| crystal | system | functional | remark | result |
|---|---|---|---|---|
| amorphous Si0.95Ta0.05OxNy (N/(N+O) = 0.25) | - | hybrid DFT (HSE06) | a learned potential made the glass | theoretical Eg (with band tails) 3.998 eV |
| amorphous As47Ga8Se32Si5Te8 | - | hybrid DFT (HSE06) | a learned potential made the glass | theoretical energy gap excluding band tails 1.898 eV |
| amorphous Si82Ca18 oxynitride with 73% N | - | r2SCAN+rVV10 | a learned potential made the glass | mass density 2.913 g/cm^3; modulus of elasticity in tension 169.987 GPa; ⟨CN_cation⟩ 4.393; mean bond length 1.915 angstrom; energy of formation ΔEf -1.654 eV per atom |
| amorphous Ge38Sb23Se39 | - | r2SCAN+rVV10 | a learned potential made the glass | mass density 5.08 g/cm^3 |
| amorphous Al70Si30 oxynitride with 25% N | - | r2SCAN+rVV10 | a learned potential made the glass; this method failed its lab check; its conductivities tend to be low | harmonic (Allen-Feldman) thermal conductivity at 100 K 0.507 W/m·K; harmonic (Allen-Feldman) thermal conductivity at 150 K 0.802 W/m·K; harmonic (Allen-Feldman) thermal conductivity at 200 K 1.03 W/m·K; harmonic (Allen-Feldman) thermal conductivity at 250 K 1.19 W/m·K; harmonic (Allen-Feldman) thermal conductivity at 400 K 1.48 W/m·K; harmonic (Allen-Feldman) thermal conductivity at 500 K 1.57 W/m·K |
| amorphous Zn0.57Si0.22Sn0.21O1.43 | - | r2SCAN+rVV10 | a learned potential made the glass; this method failed its lab check; its conductivities tend to be low | harmonic (Allen-Feldman) thermal conductivity at 100 K 0.428 W/m·K; harmonic (Allen-Feldman) thermal conductivity at 150 K 0.550 W/m·K; harmonic (Allen-Feldman) thermal conductivity at 200 K 0.629 W/m·K; harmonic (Allen-Feldman) thermal conductivity at 250 K 0.682 W/m·K; harmonic (Allen-Feldman) thermal conductivity at 400 K 0.766 W/m·K; harmonic (Allen-Feldman) thermal conductivity at 500 K 0.793 W/m·K |
| amorphous Zr39Al25Hf25Y11 oxide | - | r2SCAN with HSE06's shift | a learned potential made the glass | theoretical optical gap E_opt from Tauc extrapolation 5.169 eV; index of refraction at 633 nm 2.068 |
| amorphous C0.65H0.35 (density 1.858 g/cm³) | - | r2SCAN+rVV10 | a learned potential made the glass | harmonic cV at 500 K 1.60 J g⁻¹ K⁻¹; harmonic cV at 600 K 1.83 J g⁻¹ K⁻¹ |
| amorphous Ge13Se73Te14 | - | r2SCAN with HSE06's shift | a learned potential made the glass; this method failed a lab check: Tauc gap, between like materials | theoretical optical gap E_opt from Tauc extrapolation 1.203 eV |
| amorphous Si0.46Ge0.29Al0.13B0.12O1.875 | - | r2SCAN+rVV10 | a learned potential made the glass | mean Born charge of Al 2.71 e; mean Born charge of B 2.25 e; mean Born charge of Ge 3.24 e; mean Born charge of O -1.63 e; mean Born charge of Si 3.27 e |
| amorphous Hf0.76Ti0.13Al0.11O1.945 | - | r2SCAN+rVV10 | a learned potential made the glass; this method failed its lab check; its conductivities tend to be low | harmonic (Allen-Feldman) thermal conductivity at 600 K 1.04 W/m·K |
| amorphous La49Si23Zr16Sc12 oxide | - | r2SCAN+rVV10 | a learned potential made the glass | harmonic cV at 500 K 0.491 J g⁻¹ K⁻¹; harmonic cV at 600 K 0.507 J g⁻¹ K⁻¹ |
| amorphous Zr0.77Al0.12Ti0.11O1.94 | - | r2SCAN+rVV10 | a learned potential made the glass | mass density 5.064 g/cm^3; modulus of elasticity in tension 138.513 GPa; ⟨CN_cation⟩ 6.133; mean bond length 2.084 angstrom; energy of formation ΔEf -3.567 eV per atom |
| amorphous Si0.52Al0.3Y0.18O1.76 | - | r2SCAN+rVV10 | a learned potential made the glass | high-frequency dielectric constant 2.71; static dielectric constant 7.80 |
| amorphous Y0.69Si0.18La0.13OxNy (N/(N+O) = 0.25) | - | DFT (r2SCAN) | a learned potential made the glass | static dielectric constant 20.213 |
| amorphous Ge24As20Te56 | - | r2SCAN+rVV10 | a learned potential made the glass; its conductivities tend to be high | Cahill-Watson-Pohl minimum thermal conductivity at T = 300 K 0.26 W/m·K; Cahill–Pohl κ_min(T → ∞) 0.26 W/m·K; longitudinal sound velocity 2.30 km s⁻¹; transverse elastic wave velocity 1.24 km s⁻¹ |
| amorphous Al0.78Si0.17Sr0.05O1.56 | - | r2SCAN+rVV10 | a learned potential made the glass | mass density 3.07 g/cm^3 |
| amorphous Hf75Si25 oxynitride with 16% N | - | r2SCAN+rVV10 | a learned potential made the glass; this method failed its lab check; its conductivities tend to be low | harmonic (Allen-Feldman) thermal conductivity at 100 K 0.356 W/m·K; harmonic (Allen-Feldman) thermal conductivity at 150 K 0.485 W/m·K; harmonic (Allen-Feldman) thermal conductivity at 200 K 0.585 W/m·K; harmonic (Allen-Feldman) thermal conductivity at 250 K 0.661 W/m·K; harmonic (Allen-Feldman) thermal conductivity at 400 K 0.791 W/m·K; harmonic (Allen-Feldman) thermal conductivity at 500 K 0.833 W/m·K |
| amorphous Si0.4N0.4O0.2 | gold interstitial, site-averaged | hybrid DFT (HSE06) | this method missed its lab check in oxides; a learned potential made the glass; only 2 of 6 sites gave a value | Et − EV, vertical transition +2 → +1 0.56 eV; vertical charge transition level below the CBM, charge +2 to +1 3.95 eV |
| amorphous B10Co22Fe68 | - | DFT (r2SCAN) | a learned potential made the glass; some cells are partly ordered | mass density 7.73 g/cm^3 |
| amorphous In0.4O0.6 | gadolinium replacing indium, site-averaged | DFT (r2SCAN) | the same calculation in HSE06 failed its lab check; a learned potential made the glass | ε(+/0) − Ev 0.02 eV |
| amorphous Nb0.2857O0.7143 | nickel interstitial | hybrid DFT (HSE06) | this method missed its lab check; a learned potential made the glass; only 2 of 6 sites gave a value | σ[ε_vert(0→+1) − E_VBM] over sites 0.19 eV |
| amorphous Zn73Al27 oxide | - | r2SCAN+rVV10 | a learned potential made the glass | mass density 4.701 g/cm^3; modulus of elasticity in tension 91.593 GPa; ⟨CN_cation⟩ 4.094; mean bond length 1.922 angstrom; energy of formation ΔEf -2.051 eV per atom |
| amorphous Sn0.74Zn0.17Ge0.09O1.83 | - | r2SCAN+rVV10 | a learned potential made the glass | mass density 6.253 g/cm^3; modulus of elasticity in tension 105.370 GPa; ⟨CN_cation⟩ 5.583; mean bond length 2.042 angstrom; energy of formation ΔEf -1.710 eV per atom |
| amorphous Hf0.88La0.12O1.94 | - | r2SCAN+rVV10 | a learned potential made the glass; this method failed its lab check; its conductivities tend to be low | harmonic (Allen-Feldman) thermal conductivity at 100 K 0.410 W/m·K; harmonic (Allen-Feldman) thermal conductivity at 150 K 0.561 W/m·K; harmonic (Allen-Feldman) thermal conductivity at 200 K 0.675 W/m·K; harmonic (Allen-Feldman) thermal conductivity at 250 K 0.757 W/m·K; harmonic (Allen-Feldman) thermal conductivity at 400 K 0.889 W/m·K; harmonic (Allen-Feldman) thermal conductivity at 500 K 0.929 W/m·K |
| amorphous Zr42Al30Hf28 oxynitride with 10% N | - | r2SCAN+rVV10 | a learned potential made the glass; this method failed its lab check; its conductivities tend to be low | AF thermal conductivity at 300 K 0.944 W/m·K; thermal diffusivity α at 300 K 0.374 mm²/s |
| amorphous Hf71Ti14Al9Zr6 oxide | - | r2SCAN+rVV10 | a learned potential made the glass | harmonic cV at 100 K 0.126 J g⁻¹ K⁻¹; harmonic cV at 150 K 0.192 J g⁻¹ K⁻¹; harmonic cV at 200 K 0.246 J g⁻¹ K⁻¹; harmonic cV at 250 K 0.286 J g⁻¹ K⁻¹; harmonic cV at 300 K 0.316 J g⁻¹ K⁻¹; harmonic cV at 400 K 0.355 J g⁻¹ K⁻¹ |
| amorphous Zr70La30 oxynitride with 20% N | - | r2SCAN+rVV10 | a learned potential made the glass | mean Born charge of La 4.31 e; mean Born charge of N -3.28 e; mean Born charge of O -2.70 e; mean Born charge of Zr 4.91 e |
| amorphous Ge0.3333O0.6667 | antimony replacing germanium | hybrid DFT (HSE06) | this method failed its lab check; a learned potential made the glass | std. dev. of the +1/0 charge transition level (above VBM, over sites) 0.28 eV; std. dev. of the 0/-1 charge transition level (above VBM, over sites) 0.35 eV; std. dev. of the +1/-1 charge transition level (above VBM, over sites) 0.24 eV |
| amorphous B0.42Si0.3C0.21H0.07 (density 2.500 g/cm³) | - | r2SCAN+rVV10 | a learned potential made the glass; this method failed its lab check; its conductivities tend to be low | harmonic (Allen-Feldman) thermal conductivity at 600 K 1.27 W/m·K |
| amorphous Ge29S53Sb18 | - | r2SCAN+rVV10 | a learned potential made the glass | mean Born charge of Ge 2.30 e; mean Born charge of S -1.95 e; mean Born charge of Sb 1.99 e |
| amorphous Si76N24 at 2.386 g/cm³ | - | r2SCAN with HSE06's shift | a learned potential made the glass; this method failed a lab check: refractive index | index of refraction at 633 nm 3.579 |